{"formula": "Sc6Se5S", "sg": "P-62m", "xc": "HSE06", "calculated VBM–CBM gap [eV]": 0.00}